Compound	Space group	Case	Method	Remark	Result	measured
Fe1 Ga1 Y1	P4/nmm, #129	-2% biaxial strain in the (110) plane	rMS-RPBEl	-	volume 18.5 Å³ per atom	-
Pb1 Pd2 Sc2	P4/mbm, #127	+1.5% biaxial strain in the (110) plane	DFT-PBEsol	doubtful	energy relative to the unstrained cell 4.006 meV/atom	-
C10H24N2NiO6	C2, #5	at 3 GPa	optB86b-vdW+U	-	largest spin moment on one atom 1.791 μB	-
Rb2ZnSnTe4	I-42m	-0.5% uniaxial strain along [001]	hybrid DFT (HSE06)	-	mean transverse strain 0.079 %	-
HgAlGaSe2Te2	C2	-	SCAN	doubtful: it includes the strain energy of another functional's geometry	formation energy -0.51 eV per atom	-
Co3 Ga1 Zn2	P-3m1, #164	-	PET-OMat-S (machine-learned potential)	-	elastic constant C44 67.01 GPa; Poisson's ratio (Hill average) 0.297; longitudinal speed of sound in a polycrystal 5.530 km/s; transverse speed of sound in a polycrystal 2.972 km/s; elastic Debye temperature 432.7 K	-
C4 Ga8 S2 Se1 Te1	Imm2, #44	-	hybrid DFT (HSE06)	doubtful: it includes the strain energy of another functional's geometry	formation energy 0.39 eV per atom	-
Cu2 Hg1 S3 Se1 Si1	Cm, #8	-	DFT-PBEsol	-	bulk modulus 80 GPa	-
B6 Sr1	Pm-3m, #221	-	DFT (r2SCAN)	-	longitudinal speed of sound in a polycrystal 9.519 km/s; transverse speed of sound in a polycrystal 5.888 km/s; elastic Debye temperature 882.9 K	Debye temperature = 889 K
ordered Mg0.5Cd0.5Se	C2/m, #12	-	DFT (r2SCAN)	-	volume 21.8 Å³ per atom	-
Al1 H1 P1 Rb1	P63mc, #186	-	hybrid DFT (HSE06)	-	lattice constant a 3.965 Å; lattice constant c 12.78 Å; density 2.758 g/cm³; mean distance to the nearest neighbour 2.106 Å	-
Ba3 Mn2 O5	Immm, #71	-	CHGNet 0.3.0 (machine-learned potential)	doubtful: it relaxed to a cell whose proportions differ from the given one's by over 8%	volume 17.9 Å³ per atom	-
Ag2Cu4Pt3Sn3	P3m1	-	DFT-PBEsol	-	density of states within about 0.4 eV of the Fermi level 0.309 states/eV per atom	-
Nb2 Sn3 Te10	P-3m1, #164	-	rev-vdW-DF2	-	formation energy -0.18 eV per atom	-
MgBe2Zn2S5	R3m	-1% biaxial strain in the (10-10) plane	hybrid DFT (HSE06)	-	lattice constant c 45.49 Å; density 3.092 g/cm³; mean distance to the nearest neighbour 2.207 Å; shortest distance from Be to its first shell of neighbours 2.071 Å; longest distance from Be to its first shell of neighbours 2.240 Å; strain normal to the (10-10) plane 0.913 %	-
Cl6 Hg1 Na2 Sn1	R3, #146	-	DFT-PBEsol	-	bulk modulus 28 GPa	-